Simulation summary

Formula; Symmetry; Case; Functional; Softest optical mode frequency at q = 0 (negative if unstable) [cm-1]
In3AsSb2; No. 44; 2 GPa; PBEsol; 37.97
GeS; -; free-standing 2D crystal, in-plane strain: +0.5%, biaxial; PBEsol; 84.29